DFT results

Al2AsSb (space group P-4m2) was studied in DFT (LDA), where its bulk modulus equals 64 GPa.

Within PET-OMat-S (machine-learned potential), CdSnPSb (space group R3m) is found to have a bulk modulus of 37 GPa.

Within PET-OMat-S (machine-learned potential), TiTaRuCu (space group P4mm) is found to have a bulk modulus of 189 GPa.

ordered GeS0.5Se0.5 (space group R-3m) was studied in DFT-PBEsol, where its bulk modulus equals 69 GPa.

Within PET-OMat-S (machine-learned potential), chalcopyrite CdSnAs2 (space group I-42d) is found to have a bulk modulus of 42 GPa.

HfSiC2 (space group P-4m2) was studied in SevenNet-l3i5 (machine-learned potential) (remark: doubtful: it relaxed to a cell whose proportions differ from the given one's by over 8%), where its bulk modulus equals 146 GPa.

TlIn3As4 (space group P3m1) was studied in GFN1-xTB (tight binding), where its bulk modulus equals 49 GPa.

Within PET-MAD-S 1.6 (machine-learned potential), zinc-blende indium arsenide is found to have a bulk modulus of 55 GPa. As measured, it has a bulk modulus of 58 GPa (cubic).

Within PET-OMat-S (machine-learned potential), TiCoCuAl (space group P4mm) is found to have a bulk modulus of 137 GPa.

IrAl5Cu (space group P-6m2) was studied in SevenNet-0 (machine-learned potential), where its bulk modulus equals 119 GPa.

coloradoite (mercury telluride) was studied in PET-OMat-S (machine-learned potential), where its bulk modulus equals 36 GPa. Experiment gives it a bulk modulus of 43 GPa (zincblende).

Within r2SCAN+D3(BJ), ordered AlP0.75As0.25 (space group Cm) is found to have a bulk modulus of 89 GPa.

Within GFN1-xTB (tight binding), ordered Sn0.125Si0.875 (space group P-4m2) (on the lattice of GeSi7) is found to have a bulk modulus of 100 GPa.

ordered AlP0.5As0.5 (space group F-43m) was studied in PET-MAD-S 1.6 (machine-learned potential), where its bulk modulus equals 73 GPa.

Ti2CoNiSi2 (space group P2_1/m) was studied in PET-OMat-S (machine-learned potential), where its bulk modulus equals 169 GPa.

CSi7 (space group I-42m) was studied in DFT-r2SCAN, where its bulk modulus equals 117 GPa.